DFT results

[r2SCAN+rVV10 shifted to the HSE06 gap] CuBrCl₄ (C2/c, monoclinic): refractive index for 589 nm light polarised at an angle of 27° to the a-axis = 1.24, refractive index along the b axis at 589 nm = 1.71, principal index of refraction at λ = 589 nm with vibration direction 33° from c = 2.63
[r2SCAN+rVV10 shifted to the HSE06 gap] YBi₂S₄Cl (C2/m, monoclinic): refractive index for 589 nm light polarised at an angle of 7° to the a-axis = 2.99, refractive index at 589 nm approximately along c* = 3.16, refractive index along the b axis at 589 nm = 3.16
[r2SCAN+rVV10 shifted to the HSE06 gap] ZrP₂S₆ (Fdd2, orthorhombic): index of refraction for a-polarized light (589 nm) = 2.36, refractive index along the b axis at 589 nm = 2.47, refractive index along the c axis at 589 nm = 2.64
[r2SCAN+rVV10 shifted to the HSE06 gap] C₁₂H₁₂CdCl₂N₄ (P1̄, triclinic): refractive index nearly perpendicular to (100) at a wavelength of 589 nm = 1.62, 589 nm refractive index along an indicatrix axis inclined at 20° to b = 1.90, principal index of refraction at λ = 589 nm with vibration direction 22° from c = 1.99